Computed values

Within ωB97M-V//r²SCAN+rVV10, the reaction BuCCH → C6H9* + H* (by C-H scission; BuCCH = 1-hexyne) on amorphous HfO2 with 6.7 OH per nm² (1.19 nm² cell) (remark: r2SCAN+rVV10 missed its lab check on barriers; one patch of a glass that a learned potential made) is found to have an activation energy from the adsorbed state of 1.14 eV and an E_TS − E(separated reactants) of 0.10 eV. Within rev-vdW-DF2//r²SCAN+rVV10, the reaction O-WF5* + ZnEt2 → O-WEtF4* + ZnEtF (ligand swap with a co-reactant; following O-H* + WF6 → O-WF5* + HF; the grafted W is bonded to one O of the surface) on silanol-terminated SiO2(101) in the α-cristobalite structure, α_OH = 4.9 OH/nm² (single silanols only) (1.63 nm² cell) (remark: not checked against measurements; a higher saddle may lie on the way) is found to have an activation barrier relative to the adsorbed state of 0.63 eV, a saddle-point energy relative to the separated reactants of 0.07 eV, a backward barrier from the adsorbed products of 0.85 eV and a max(E_j − E_i) over all states i and later states j of the reaction path, including the desorbed state of 1.23 eV. The reaction GeH4(g) → GeH3* + H* (dissociative adsorption) at the two atoms of one dimer (bare Ge and bare Ge) on clean Ge(001)-(2×1) under −3.0% biaxial strain (2.41 nm² cell) was studied in RPBE//r²SCAN+rVV10 (remark: r2SCAN+rVV10 missed its lab check on barriers), where its activation barrier relative to the adsorbed state equals 0.76 eV, its saddle-point energy relative to the separated reactants equals 0.83 eV, its barrier for the reverse reaction equals 1.74 eV and its E_a,overall (largest energy increase from any state to a later one) equals 0.83 eV. The reaction C3H9Si* + H2O → C3H10OSi + H* at a full inhibitor layer of (dimethylamino)trimethylsilane (bound by SiMe3(NMe2) + H* → SiC3H9* + C2H7N; 2.0 per nm²) on (0001) surface of β-Si3N4 with 6.0 OH and 6.0 NH groups per square nanometre (1.50 nm² cell) was studied in r²SCAN+rVV10 (remark: this method missed its lab check on layers' densities and losses; the slab has a lower form), where its activation energy from the adsorbed state equals 1.51 eV, its E_TS − E(separated reactants) equals 1.07 eV, its reaction energy to the adsorbed products, relative to the separated reactants equals -0.31 eV, its ΔE, separated reactants → separated products equals 0.52 eV and its by-product desorption energy equals 0.83 eV.